Calculated properties

Task: estimate the GGA-PBEsol result for polar orthorhombic (Pca21) Hf0.5Zr0.5O2 with Sc on 6.25% of the cation sites and compensating vacancies on 1.56% of the O sites ((111) film at -3% biaxial strain, one quasi-random Hf15Zr15Sc2O63 cell, single domain, axis 1 the long one and 3 along the polarization as counted from fluorite) (remark: not checked against measurements).
Answer: piezoelectric constant d33,f of a clamped film (along its normal) -3.60 pm/V

Task: estimate the r²SCAN result for a Zn atom (neighbours O at 1.90, 1.94, 1.95 and 2.07 Å; nearest metal In at 2.97 Å; 4.34 Å from the defect) at interstitial H (charge 0; as H on metal; nearest metals Zn at 1.7 Å, In at 2.1 Å, Zn at 3.0 Å, Zn at 3.3 Å and In at 3.4 Å) in amorphous oxide of In and Zn in the atomic ratio 2:1 (remark: a learned potential made the glass; the structure isn't a minimum in HSE06; the isotropic part lacks core polarization; this form is never the stable one in HSE06).
Answer: isotropic ⁶⁷Zn hyperfine coupling -0.8 MHz, principal ⁶⁷Zn hyperfine value (smallest in size) -3.1 MHz, principal ⁶⁷Zn hyperfine value (middle in size) -4.8 MHz and principal ⁶⁷Zn hyperfine value (largest in size) 5.5 MHz

Q: What does r2SCAN ΔSCF on r2SCAN+rVV10 geometries give for a surface O atom (bonded to 5 Al; 2.2 Å below the adsorbate-free surface's top heavy atom; one of 2 alike) beside reacted CF3COOH (split into C2F3O2 (on Al) and H (on O)) on clean α-Al2O3(0001) surface (at a coverage of 0.73/nm²) (remark: its lab check passed, but had no case like this; other products may be lower)?
A: The core-level O 1s binding energy (from the vacuum level of the adsorbate-free surface, calibrated to one measured line) is 535.75 eV, the core-level O 1s binding-energy shift (relative to the substrate's own line) is 0.42 eV, the initial-state part of the O 1s shift (relative to the substrate's own line) is 0.44 eV and the final-state (screening) part of the O 1s shift (relative to the substrate's own line) is -0.02 eV.

Q: What does HSE give for a Ta dopant on a Dy site (TaDy) in dysprosium oxide [Ia-3] (24d site, 6-fold O coordination, mean distance 2.28 Å)?
A: The distance from the Ta atom to its nearest neighbour, O (charge -1) is 1.95 Å and the displacement of the Ta atom from the lattice site (charge -1) is 0.60 Å.

Q: What does r2SCAN-D4//ωB97X-D3(BJ) give for the gas-phase dissociative ionization e⁻ + Ta(NEt)Br3 → TaBr3 + NEt⁺ (rearranged) + 2 e⁻ (remark: not checked against measurements; a ground state's spin is unsure)?
A: The thermochemical threshold energy at 0 K is 13.02 eV.

Task: estimate the r²SCAN result for an In atom (bonded to 5 O; 3.47 Å from the defect) at interstitial H (charge +1; as a hydroxyl; nearest metals In at 2.6 Å, In at 2.6 Å, In at 2.9 Å, Ga at 3.1 Å and In at 3.1 Å) in underdense amorphous InGaZnO4 of density 5.24 g/cm³ (remark: such values missed their lab check, which had only other elements; a learned potential made the glass).
Answer: quadrupole coupling C_Q of ¹¹⁵In -288 MHz and field-gradient asymmetry η 0.65

Task: estimate the HSE result for free-standing 2H-WS2 monolayer with Ge at the W site (remark: a lower bound, as the guest's own compounds aren't counted; not checked against measurements).
Answer: formation energy when neutral (W-rich, with Ge from diamond-structure Ge) 5.71 eV and formation energy when neutral (S-rich, with Ge from diamond-structure Ge) 2.97 eV

Q: What does HSE give for the complex formed by the O self-interstitial and a Hf dopant on a Si site (O_i–Hf_Si) in α-quartz silica [P3_221] (charge -1, spin 1/2, about C1 symmetry, nucleus: O with 1 Si at 1.79 Å, 1 Hf at 2.04 Å and 1 O at 2.05 Å, part of the defect and with the most spin)?
A: The net p spin on the atom (in its PAW sphere) is 0.496 electrons.

Q: What does CCSD(T)//PBE0-D3(BJ) give for the gas-phase reaction Ta(OH)4 → Ta(OH)3 + OH (remark: not checked against measurements)?
A: The bond dissociation enthalpy at 298 K is 423.4 kJ/mol.

Task: estimate the r2SCAN ΔSCF on r2SCAN+rVV10 geometries result for a surface Ni atom (bonded to 4 Si, and to As of the adsorbate; 0.1 Å above the adsorbate-free surface's top heavy atom) beside reacted AsH3 (split into AsH (on Ni and Si) and 2 × H (on Si)) on clean NiSi(010) surface (indexed in Pnma with b as the shortest axis) (at a coverage of 0.89/nm²) (remark: its lab check passed, but had no case like this; the thin slab distorts; the surface is metastable, as it has a lower form; its calibration, in a metal, may not carry over; other products may be lower).
Answer: core-level Ni 2p3/2 binding energy (from the Fermi level, calibrated to one measured line) 853.09 eV

Q: What does rev-vdW-DF2 give for molybdenum tetraphosphide [C2/c] (remark: not checked against measurements)?
A: The formation energy (from solid Mo and black phosphorus) is -0.36 eV per atom.

Q: What does ωB97M(2) with measured sublimation enthalpies and rev-vdW-DF2's formation energy of the solid give for the reaction Ni(EtCp)2(g) + Al(CH3)3(g) → NiAl(s) + 2 cyclo[C(CHCH3)CHCHCHCH](g) + 3/8 CH3CCH(g) + H2(g) + 15/8 CH4(g) (remark: the same calculation in ωB97M-V missed its lab check)?
A: The reaction enthalpy at 298 K is 1.10 eV.

Q: What does r2SCAN+rVV10 give for tBuNH2 adsorbed on bare Ge(100), with buckled dimers (p(2×2)) (adsorbed as the whole molecule, 0.78 per square nanometre)?
A: The deformation energy of the surface is 0.15 eV, the deformation energy of the adsorbate is 0.06 eV, the interaction energy of the deformed adsorbate and surface is -1.76 eV and the nonlocal dispersion term of the adsorption energy is -0.37 eV.

Task: estimate the TASK result for interstitial oxygen near the interface between amorphous Al2O3 and the underlying amorphous InGaZnO4 (3.9 Å into the amorphous InGaZnO4 from interface 1, bonded to 1 Ga + 2 O at charge +2, bonded to 1 Ga + 2 In at charge -2) (remark: one site in one model; shallow levels aren't counted; its depth differs with its charge).
Answer: stable charge with the Fermi level at the VBM of amorphous InGaZnO4 1 e and stable charge with the Fermi level at the CBM of amorphous InGaZnO4 -2 e

Task: estimate the GGA-PBEsol result for the W-terminated WC-type WC(0001) / bcc W(110) junction (listed bottom to top, 14:15 surface-cell match, strain ≤ 1.4%, close-packed rows parallel) (remark: the same calculation in r2SCAN missed its lab check; an idealized interface).
Answer: work of adhesion (between the lower WC and the upper W) 6.15 J/m²

Task: estimate the RPBE result for the Σ11 (113)[1-10] symmetric tilt grain boundary in bcc Fe (remark: the same calculation in r2SCAN missed its lab check).
Answer: grain boundary energy 1.433 J/m²